Calculations on vacancy-mediated migration of Hf in molybdenum carbide (Mo<sub>2</sub>C) (Pbcn) (on the Mo site, paired with a V_Mo, axes a < c < b) with PBEsol on r2SCAN geometries (remark: the same calculation in r2SCAN missed its lab check) yield an activation energy for diffusion with a frozen-in vacancy concentration of 2.73 eV.
With r2SCAN on HSE06 geometries, we obtain for the Y–Li complex (Y<sub>Hf</sub>–Li<sub>i</sub>) in baddeleyite-type HfO<sub>2</sub> (charge state -1, total spin 1/2, approximate point group C1) (remark: this charge is never the stable one) a sum of Hf atomic spin populations of 0.63 electrons, a sum of Li atomic spin populations of 0.01 electrons, a sum of O atomic spin populations of 0.37 electrons and a sum of Y atomic spin populations of 0.00 electrons.
Calculations on the Mg–Te complex (Mg<sub>Ga</sub>–Te<sub>P</sub>) in cubic GaP (ground-state configuration in each charge state) with DFT (r2SCAN) (remark: not checked against measurements) yield a relaxation volume in charge state 0 of 21.6 Å3, a rate of change of formation energy with (001) in-plane biaxial tensile strain at charge 0 of -136 meV/%, a strain derivative of the defect formation energy for uniaxial stress along [110] (tensile strain positive), charge state 0, minimum over defect orientations of -77 meV/% and a strain derivative of the defect formation energy for uniaxial stress along [110] (tensile strain positive), charge state 0, maximum over defect orientations of -57 meV/%.
With DFT (r2SCAN), we obtain for Al on Ge's site next to Si on Ge's site in alpha-quartz GeO2 (P3121) (charge -1, C1 symmetry, local vibrational mode: the 2nd highest of 11, mostly of atoms other than the defect's Si and Al) (remark: may lie within the host's longitudinal optical band) a proportion of the vibrational mode's kinetic energy carried by an O neighbour 1.64 Å away from the Si of the defect (greatest share of 3 such neighbours) of 0.39, a mode kinetic energy fraction on O at 1.64 Å from the defect Si atom (2nd highest value among 3 such neighbors) of 0.33, a modal KE fraction (O neighbour, 1.59 Å from defect Si) of 0.06, a fraction of the mode's kinetic energy localized on the defect's Si atom of 0.06 and a fractional contribution to the mode's kinetic energy from the 3rd largest contributor of 3 oxygen atoms 1.64 Å from the defect's silicon of 0.03.